Computed values

Formula  Case  Method  Remark  Result
amorphous In-Ga-Zn-O (In:Ga:Zn = 4:1:1)  O atom (bonded to 1 In and 2 Zn; 3.76 Å from the defect) at an O vacancy holding one H (charge +1; as H on metal; the missing O was bonded to 3 In and 1 Zn; nearest metals In at 2.2 Å, In at 2.3 Å, Zn at 2.5 Å, In at 2.6 Å and Ga at 3.3 Å)  LAK on r2SCAN geometries  such values missed their lab check; a learned potential made the glass  nuclear quadrupole coupling constant C_Q of ¹⁷O 4.46 MHz
amorphous In-Ga-Zn oxide (In:Ga:Zn = 1:4:1)  O atom (bonded to 1 In, 1 Ga and 2 Zn; 2.88 Å from the defect) at an O vacancy holding one H (charge +1; as H on metal; the missing O was bonded to 1 In, 1 Ga and 1 Zn; nearest metals Ga at 2.1 Å, Zn at 2.1 Å, In at 2.7 Å, Ga at 2.7 Å and Zn at 3.1 Å)  r²SCAN  such values missed their lab check; a learned potential made the glass  nuclear quadrupole coupling constant C_Q of ¹⁷O 1.72 MHz; electric field gradient asymmetry parameter 0.86
amorphous Ga-Zn mixed oxide with a molar Ga-to-Zn ratio of 1:1  O atom (bonded to 1 Ga and 3 Zn; 3.46 Å from the defect) at interstitial H (charge -1; as H on metal; nearest metals Zn at 1.7 Å, Ga at 1.8 Å, Zn at 2.6 Å, Ga at 2.7 Å and Zn at 2.7 Å)  r²SCAN  such values missed their lab check; a learned potential made the glass; usually not the lowest form at this charge; the sign means little, as η is near 1  nuclear quadrupole coupling constant C_Q of ¹⁷O -2.84 MHz; electric field gradient asymmetry parameter 0.93
amorphous In-Zn oxide (In:Zn = 1:3)  O atom (bonded to 1 In and 3 Zn; 3.54 Å from the defect) at an O vacancy holding two H (charge 0; as two H on metals; the missing O was bonded to 1 In and 3 Zn; nearest metals In at 2.0 Å, Zn at 2.1 Å, Zn at 2.1 Å, Zn at 2.3 Å and In at 3.3 Å)  HSE06 on r2SCAN geometries  such values missed their lab check; a learned potential made the glass  nuclear quadrupole coupling constant C_Q of ¹⁷O 2.65 MHz
amorphous In-Zn mixed oxide with a molar In-to-Zn ratio of 5:1  O atom (bonded to 3 In; 3.16 Å from the defect) at an O vacancy (charge +2; the missing O was bonded to 3 In; nearest metals In at 2.3 Å, In at 2.5 Å, In at 3.0 Å, In at 3.6 Å and In at 3.7 Å)  r²SCAN  such values missed their lab check; a learned potential made the glass; includes a lasting rearrangement of the glass  nuclear quadrupole coupling constant C_Q of ¹⁷O 5.20 MHz; electric field gradient asymmetry parameter 0.36
amorphous In-Ga oxide (In:Ga = 1:2)  O atom (bonded to 2 In and 2 Ga at 1.89 to 2.39 Å), defect-free, quenched sample 5  LAK on r2SCAN geometries  such values missed their lab check; a learned potential made the glass  nuclear quadrupole coupling constant C_Q of ¹⁷O -2.14 MHz
amorphous In-Ga-Zn-O (In:Ga:Zn = 1:2:1)  O atom (neighbours Ga at 1.89 Å (which has 4 O), Ga at 1.94 Å (5 O), Ga at 1.95 Å (4 O); 3.29 Å from the defect) at an O vacancy (charge +2; the missing O was bonded to 1 In and 2 Ga; nearest metals Ga at 2.1 Å, Ga at 2.3 Å, In at 3.2 Å, In at 3.4 Å and Ga at 3.5 Å)  HSE06 on r2SCAN geometries  such values missed their lab check; a learned potential made the glass; the structure isn't a minimum in HSE06; includes a lasting rearrangement of the glass  nuclear quadrupole coupling constant C_Q of ¹⁷O 6.07 MHz; electric field gradient asymmetry parameter 0.52
amorphous In-Ga oxide (In:Ga = 3:1)  O atom (bonded to 3 In; 3.95 Å from the defect) at interstitial H (charge -1; as a hydroxyl; nearest metals In at 2.4 Å, In at 2.6 Å, In at 2.8 Å, In at 2.8 Å and In at 3.5 Å)  r²SCAN  such values missed their lab check; a learned potential made the glass; it may ionize in a larger cell; metals trap two of the electrons, and in HSE06 such forms are almost never as stable as charge +1; includes a lasting rearrangement of the glass  nuclear quadrupole coupling constant C_Q of ¹⁷O 3.96 MHz; electric field gradient asymmetry parameter 0.13